r²SCAN run on F diffusion along the coincident-site Rh(111)/TaN(0001) heterointerface (N-terminated, WC-type TaN), surface cell ratio 16:13, misorientation 13.9°, ε1 = 1.5% and ε2 = 1.5% in TaN (remark: this method missed its lab check; an idealized interface; some host atoms leave their sites in the lowest form; the defect probably lies lower away from the interface) finished: energy difference between interstitial F and the most stable state of F there = 2.30 eV